Simulation summary

ZnSe (F-43m) with Cu on 3.12% of the Zn sites (6.9×10²⁰ cm⁻³), periodic array of neutral dopants, at the undoped r2SCAN lattice, no spin-orbit coupling | LAK on r2SCAN geometries (remark: not checked against measurements; its carriers are neither clearly free nor bound; the valence band edge is ill-defined) | doping-induced energy shift of the lowest VBM sublevel, minority spin: -0.285 eV | lowest E_v sublevel spectral weight (minority spin): 35 % | shift of the second-lowest minority-spin VBM-derived level upon doping: 0.275 eV | spectral weight of the second-lowest VBM-derived level (minority spin): 64 %
2H-phase MoS2 (P63/mmc) with 4.17% Fe-for-Mo substitution (dopant concentration 7.7×10²⁰ cm⁻³), bulk, supercell with neutral dopants, fixed undoped r2SCAN+rVV10 lattice, Wyckoff site symmetry mm2, spin-orbit coupling omitted | LAK on r2SCAN+rVV10 geometries (remark: not checked against measurements; another form is close in energy, and other methods may prefer it) | ΔE_VBM (doped − undoped, lowest sublevel, maj. spin): -0.460 eV | majority-spin VB edge spectral weight in the lowest split component: 16 % | shift of the second-lowest majority-spin VBM-derived level upon doping: 0.005 eV | spectral weight of the 2nd-lowest sublevel of the split VB edge for majority spin: 72 % | shift on doping of the third-lowest level into which the valence band edge splits, majority spin: 0.412 eV | third-lowest split VB-edge level spectral weight, majority spin: 8 %
GaAs (F-43m) with F on 3.12% of the As sites (6.9×10²⁰ cm⁻³), non-SOC calculation, ordered array of charge-neutral dopants, local symmetry C_2v, undoped lattice constants from r2SCAN | HSE06 on r2SCAN geometries (remark: not checked against measurements) | shift caused by doping in the lowest of the levels split from the top of the valence band: -0.135 eV | share of the valence-band-edge spectral weight in the lowest split level: 57 % | doping-induced shift of the second-lowest sublevel of the split valence band edge: 0.002 eV | spectral weight of the second-lowest VBM-derived level: 30 %
bulk AlP (F-43m) in which 3.12% of the phosphorus sites are occupied by germanium (impurity density 7.6×10²⁰ cm⁻³), periodic dopant array, charge state q = 0, cell fixed to the undoped r2SCAN lattice, local symmetry -43m, no SOC | TASK on r2SCAN geometries (remark: not checked against measurements; another form is close in energy, and other methods may prefer it; its carriers are neither clearly free nor bound; the valence band edge is ill-defined) | doping-induced energy shift of the lowest VBM sublevel, minority spin: -0.231 eV | lowest E_v sublevel spectral weight (minority spin): 52 % | shift of the second-lowest minority-spin VBM-derived level upon doping: 0.474 eV | spectral weight of the second-lowest VBM-derived level (minority spin): 47 %